When Ir3Co4Ag (Cm) is calculated with PET-OMat-S (machine-learned potential), the bulk modulus K is 209 GPa.
When LiAgAlGaS$_4$ (No. 82) is calculated with PET-OMat-S (machine-learned potential), the bulk modulus K is 52 GPa.
We ran PBEsol on Pb$_4$Sn$_2$Se$_5$Te (No. 156) and found that its bulk modulus K is 51 GPa.
We ran PET-OMat-S (machine-learned potential) on HfZr3Pt4Pd8 (I4/mmm) and found that its bulk modulus K is 185 GPa.